Task: estimate the transition-state theory on rev-vdW-DF2//r2SCAN+rVV10 result for the reaction Si2H6(g) → SiH3* + SiH3* (dissociative adsorption; the two halves go to the two atoms of one dimer) at whichever two nearby dimer atoms give the lowest path (bare Ge and bare Ge) on bare Ge(001)-(2×1) surface, biaxial strain −1.5% (2.48 nm² cell) (remark: r2SCAN+rVV10 missed its lab check on barriers).
Answer: lg(r/s⁻¹) per free surface site, gas → TS, 1 Torr, 300 °C -3.2, lg(r/s⁻¹) per free surface site, gas → TS, 1 Torr, 400 °C -2.5, lg(r/s⁻¹) per free surface site, gas → TS, 1 Torr, 500 °C -1.8, lg(k/s⁻¹), adsorbed state → TS, at 300 °C 4.5, lg(k/s⁻¹), adsorbed state → TS, at 400 °C 5.7 and lg(k/s⁻¹), adsorbed state → TS, at 500 °C 6.6

Task: estimate the transition-state theory on RPBE//r2SCAN+rVV10 result for the reaction SiH2Cl2(g) → SiHCl2* + H* (dissociative adsorption; SiHCl2 goes to the Ge atom and H to the Si atom) at the two atoms of one dimer (bare Ge and bare Si) on clean Ge(001) 2×1 (2.56 nm² cell) (remark: r2SCAN+rVV10 missed its lab check on barriers).
Answer: lg(r/s⁻¹) per free surface site, gas → TS, 1 Torr, 300 °C -4.9, lg(r/s⁻¹) per free surface site, gas → TS, 1 Torr, 400 °C -3.9 and lg(r/s⁻¹) per free surface site, gas → TS, 1 Torr, 500 °C -3.2

Q: What does transition-state theory on RPBE//r2SCAN+rVV10 give for the reaction SiCl2(g) + Cl* → SiCl3* (insertion in a surface bond) at a surface Si atom on chlorine-terminated Si(001)-2×1 surface with one phosphorus atom just beneath the reaction site (2.36 nm² cell) (remark: not checked against measurements)?
A: The lg(r/s⁻¹) per free surface site, gas → TS, 1 Torr, 400 °C is -5.8, the lg(r/s⁻¹) per free surface site, gas → TS, 1 Torr, 600 °C is -4.2, the lg(r/s⁻¹) per free surface site, gas → TS, 1 Torr, 800 °C is -3.1 and the lg(r/s⁻¹) per free surface site, gas → TS, 1 Torr, 1000 °C is -2.3.

Task: estimate the transition-state theory on rev-vdW-DF2//r2SCAN+rVV10 result for the etch step (*O)3Si(OH) + HCl(g) → (*O)2SiCl(OH) + *OH (HCl breaking the Si-O back bond) on silanol-terminated alpha-cristobalite SiO<sub>2</sub> (101) surface, 4.9 OH nm⁻², all single silanols (1.63 nm² cell) (remark: r2SCAN+rVV10 missed its lab check on barriers).
Answer: log10 of the pseudo-first-order rate constant in s⁻¹ per free site, from the gas at 1 Torr and 25 °C -16.3, log10 of the pseudo-first-order rate constant in s⁻¹ per free site, from the gas at 1 Torr and 250 °C -8.6, log10 of the pseudo-first-order rate constant in s⁻¹ per free site, from the gas at 1 Torr and 600 °C -4.4, log10 of the rate coefficient in s⁻¹ for crossing the activation barrier from the adsorbed state, 25 °C -12.2, log10 of the rate coefficient in s⁻¹ for crossing the activation barrier from the adsorbed state, 250 °C -1.9 and log10 of the rate coefficient in s⁻¹ for crossing the activation barrier from the adsorbed state, 600 °C 3.6

Task: estimate the transition-state theory on rev-vdW-DF2//r2SCAN+rVV10 result for the etch step (*Si)2(*SiCl)SnCl + HCl(g) → (*Si)2SnCl2 + *SiHCl (HCl breaking the Sn-Si dimer bond; Sn in place of the reacting Si atom) on Cl-Si(100) surface (2×1, 1 Cl on each dimer atom) (1.18 nm² cell) (remark: r2SCAN+rVV10 missed its lab check on barriers).
Answer: common logarithm of the rate in s⁻¹ per empty site for crossing the barrier from the gas at 1 Torr and 25 °C -18.9, common logarithm of the rate in s⁻¹ per empty site for crossing the barrier from the gas at 1 Torr and 250 °C -9.6, common logarithm of the rate in s⁻¹ per empty site for crossing the barrier from the gas at 1 Torr and 600 °C -4.6, log₁₀[k(25 °C)/s⁻¹] for reaction from the adsorbed complex -12.5 and log₁₀[k(250 °C)/s⁻¹] for reaction from the adsorbed complex -2.2

Q: What does transition-state theory on r2SCAN+rVV10 give for the reaction AsH3(g) → AsH2* + H* (dissociative adsorption; AsH2 goes to the Si atom and H to the C atom) at the two atoms of one dimer (bare Si and bare C) on clean Si(001)-2×1 (2.36 nm² cell) (remark: this method missed its lab check on barriers)?
A: The lg(r/s⁻¹) per free surface site, gas → TS, 1 Torr, 400 °C is 3.0, the lg(r/s⁻¹) per free surface site, gas → TS, 1 Torr, 600 °C is 3.0, the lg(r/s⁻¹) per free surface site, gas → TS, 1 Torr, 800 °C is 3.0, the lg(r/s⁻¹) per free surface site, gas → TS, 1 Torr, 1000 °C is 3.1, the lg(k/s⁻¹), adsorbed state → TS, at 400 °C is 8.3 and the lg(k/s⁻¹), adsorbed state → TS, at 600 °C is 9.3.

Q: What does transition-state theory on rev-vdW-DF2//r2SCAN+rVV10 give for the etch step (*N)2(*NH)SiH + H2O(g) → (*N)2SiH(OH)···*NH2 (H2O adding across the Si-N back bond (to *NH)) on β-Si<sub>3</sub>N<sub>4</sub>(0001) (NH<sub>2</sub>: 6.0 nm⁻², NH: 6.0 nm⁻²) (1.50 nm² cell) (remark: r2SCAN+rVV10 missed its lab check on barriers)?
A: The common logarithm of the rate in s⁻¹ per empty site for crossing the barrier from the gas at 1 Torr and 25 °C is -16.4, the common logarithm of the rate in s⁻¹ per empty site for crossing the barrier from the gas at 1 Torr and 250 °C is -8.6, the common logarithm of the rate in s⁻¹ per empty site for crossing the barrier from the gas at 1 Torr and 600 °C is -4.3, the log₁₀[k(25 °C)/s⁻¹] for reaction from the adsorbed complex is -12.0, the log₁₀[k(250 °C)/s⁻¹] for reaction from the adsorbed complex is -1.8 and the log₁₀[k(600 °C)/s⁻¹] for reaction from the adsorbed complex is 3.5.

Q: What does transition-state theory on HSE06-D3(BJ)//r2SCAN+rVV10 give for the reaction SiH4(g) → SiH3* + H* (dissociative adsorption; SiH3 goes to the N atom and H to the Ga atom) at two bonded surface atoms (bare Ga and bare N) on clean (10-10) surface of GaN (1.32 nm² cell) (remark: r2SCAN+rVV10 missed its lab check on barriers)?
A: The lg(r/s⁻¹) per free surface site, gas → TS, 1 Torr, 700 °C is 4.4, the lg(r/s⁻¹) per free surface site, gas → TS, 1 Torr, 900 °C is 4.1, the lg(r/s⁻¹) per free surface site, gas → TS, 1 Torr, 1100 °C is 4.0, the lg(k/s⁻¹), adsorbed state → TS, at 700 °C is 11.0, the lg(k/s⁻¹), adsorbed state → TS, at 900 °C is 11.2 and the lg(k/s⁻¹), adsorbed state → TS, at 1100 °C is 11.2.

Task: estimate the transition-state theory on rev-vdW-DF2//r2SCAN+rVV10 result for the ligand transfer F* + GeCl4 → Cl* + GeFCl3, which hands Cl to a top Hf atom (originally bonded to 6 F) on HfF<sub>4</sub>(100) surface (1.52 nm² cell) (remark: r2SCAN+rVV10 missed its lab check on barriers; the products lie above the transition state).
Answer: log10 of the pseudo-first-order rate constant in s⁻¹ per free site, from the gas at 1 Torr and 150 °C -3.4, log10 of the pseudo-first-order rate constant in s⁻¹ per free site, from the gas at 1 Torr and 250 °C -2.8, log10 of the pseudo-first-order rate constant in s⁻¹ per free site, from the gas at 1 Torr and 350 °C -2.3, log10 of the rate coefficient in s⁻¹ for crossing the activation barrier from the adsorbed state, 150 °C 4.3, log10 of the rate coefficient in s⁻¹ for crossing the activation barrier from the adsorbed state, 250 °C 5.7 and log10 of the rate coefficient in s⁻¹ for crossing the activation barrier from the adsorbed state, 350 °C 6.7

Task: estimate the transition-state theory on r2SCAN+rVV10 result for the etch step *Ni + *OH + HBr(g) → *Ni-Br + H2O(g) (HBr turning OH into H2O; once the site has reacted with 1 HBr) on clean (100) surface of NiO (1.38 nm² cell) (remark: not checked against measurements; a barrierless path may exist; no Hubbard U).
Answer: log10 of the pseudo-first-order rate constant in s⁻¹ per free site, from the gas at 1 Torr and 250 °C 2.8, log10 of the pseudo-first-order rate constant in s⁻¹ per free site, from the gas at 1 Torr and 600 °C 2.9, log10 of the rate coefficient in s⁻¹ for crossing the activation barrier from the adsorbed state, 25 °C 1.2, log10 of the rate coefficient in s⁻¹ for crossing the activation barrier from the adsorbed state, 250 °C 6.3 and log10 of the rate coefficient in s⁻¹ for crossing the activation barrier from the adsorbed state, 600 °C 9.0

Task: estimate the transition-state theory on r2SCAN+rVV10 result for the etch step *Al + *OH + HCl(g) → *Al-Cl + H2O(g) (HCl turning OH into H2O) on OH- and H-covered (10-10) face of AlN (one OH on each topmost aluminum, one H on each topmost nitrogen) (0.93 nm² cell) (remark: not checked against measurements; a higher saddle may lie on the way; the saddle covers only a later part of the step; the surface is metastable, as it has a lower form).
Answer: common logarithm of the rate in s⁻¹ per empty site for crossing the barrier from the gas at 1 Torr and 25 °C 1.9, common logarithm of the rate in s⁻¹ per empty site for crossing the barrier from the gas at 1 Torr and 250 °C 1.8, common logarithm of the rate in s⁻¹ per empty site for crossing the barrier from the gas at 1 Torr and 600 °C 1.9, log10 of the first-order rate constant (s⁻¹) for crossing the barrier from the path's starting structure at 25 °C 1.0, log10 of the first-order rate constant (s⁻¹) for crossing the barrier from the path's starting structure at 250 °C 6.1 and log10 of the first-order rate constant (s⁻¹) for crossing the barrier from the path's starting structure at 600 °C 8.8